DFT results

Q: What does r2SCAN give for TaCoAs [Pnma]?
A: The energy of formation is -0.37 eV/atom.

Q: What does r2SCAN give for SrPt2InSn [P4/nmm, tetragonal]?
A: The interband ε2 (3 eV) is 7.2 and the interband ε2 (5 eV) is 5.9.

Task: estimate the r2SCAN result for the 99Ru Mössbauer spectrum of TaRu [Pmma, orthorhombic].
Answer: mean isomer shift against Ru metal -0.01 mm/s

Task: estimate the r2SCAN result for Co2Ni3Ir [Cmmm, orthorhombic].
Answer: colour CIELAB (L*) 85, colour CIELAB (a*) 1, colour CIELAB (b*) 0.00 and colour CIELAB (C*) 1

Task: estimate the r2SCAN+U result for Ni2GaO4 [Fd-3m, cubic].
Answer: interband ε2 (0.5 eV) 21, interband ε2 (0.75 eV) 9.8, interband ε2 (1 eV) 4.5, interband ε2 (1.25 eV) 1.1, interband ε2 (1.5 eV) 5.8 and interband ε2 (2 eV) 0.68

Task: estimate the r2SCAN+U result for CaLaCrTiO6 [Pc, monoclinic].
Answer: hole mass (along b) 2.7 m_e and hole mass (along a) 2.9 m_e

Task: estimate the r2SCAN result for TiTaAlC [P-6m2, hexagonal] (remark: metallic, and in good metals electrons carry most of the heat).
Answer: electronic thermal conductivity by Wiedemann Franz at 300 K 35 W/(m K), bulk over shear modulus 1.35, longitudinal sound speed 6.69 km/s, transverse sound speed 4.09 km/s, mean sound speed 4.51 km/s, Debye temperature 557 K and minimum lattice thermal conductivity 1.4 W/(m K)

Q: What does r2SCAN give for Sc2Rh3Si5 [Ibam, orthorhombic]?
A: The field gradient Vzz (Sc) is 1.25 ×10²¹ V/m², the field gradient's asymmetry (Sc) is 0.05, the quadrupole coupling size (Sc) is 6.67 MHz and the highest NQR line (Sc) is 1.43 MHz.

Q: What does r2SCAN give for Rh3Si7 [Im-3m]?
A: The energy of formation is -0.41 eV/atom.

Task: estimate the r2SCAN result for Zn8Ga2Al [C2/m].
Answer: field gradient Vzz (Ga) -10.6 ×10²¹ V/m², field gradient's asymmetry (Ga) 0.31, quadrupole coupling size (Ga) 43.6 MHz, highest NQR line (Ga) 22.2 MHz, field gradient Vzz (Al) -2.07 ×10²¹ V/m² and field gradient's asymmetry (Al) 0.53

Q: What does r2SCAN give for Ba2Ag5BiS6 [C2/m, monoclinic]?
A: The elastic constant (C44) is 13.1 GPa, the elastic constant (C55) is 21.9 GPa, the elastic constant (C66) is 27.8 GPa, the elastic constant (C15) is 6.4 GPa, the elastic constant (C25) is -2.1 GPa and the elastic constant (C35) is 13.9 GPa.

Q: What does r2SCAN give for FeIr3Al2 [P4/mmm, tetragonal]?
A: The elastic constant (C11) is 388 GPa, the elastic constant (C12) is 172 GPa, the elastic constant (C13) is 195 GPa, the elastic constant (C33) is 370 GPa, the elastic constant (C44) is 148 GPa and the elastic constant (C66) is 150 GPa.

Task: estimate the r2SCAN+rVV10 result for Mg5Al2Sb6 [Pbam].
Answer: nearest neighbours (Al–Sb) 2.66 Å and nearest neighbours (Mg–Sb) 2.85 Å

Q: What does r2SCAN+rVV10 shifted to the HSE06 gap give for K3PrDy2Te6 [C2/m, monoclinic]?
A: The refractive index at 589 nm (perpendicular to the ab plane) is 2.59, the refractive index at 589 nm (along b) is 2.92 and the refractive index at 589 nm (along a) is 2.92.

Q: What does r2SCAN give for HfCrAl6 [P4/mmm, tetragonal]?
A: The magnetisation is 0.30 T and the spin polarisation at Fermi level is -7 %.

Q: What does r2SCAN give for Ca3NiCu [P2_1/m, monoclinic]?
A: The electrons per atom (filled shells, Ni 3d) is 9.1, the band centre from the Fermi level (filled shells, Ni 3d) is -1.68 eV, the electrons per atom (filled shells, Cu 3d) is 9.9 and the band centre from the Fermi level (filled shells, Cu 3d) is -2.88 eV.